Simulation summary

When a single W adatom on the Al(111) surface whose outermost layer is one-quarter Ta is calculated with DFT (PBEsol) (remark: the same calculation in r2SCAN+rVV10 missed its lab check on metal adatoms; the adatom is metastable, as it's lower once it enters or rearranges the surface; the added element's arrangement is assumed), the adatom adsorption energy, E_ads = E(slab+atom) − E(slab) − E(atom) is -5.152 eV.
We ran DFT (PBEsol) on a single Al adatom on clean InAs(110) (remark: the same calculation in r2SCAN+rVV10 missed its lab check on metal adatoms; the adatom is metastable, as it's lower once it enters or rearranges the surface) and found that its adatom adsorption energy, E_ads = E(slab+atom) − E(slab) − E(atom) is -2.627 eV.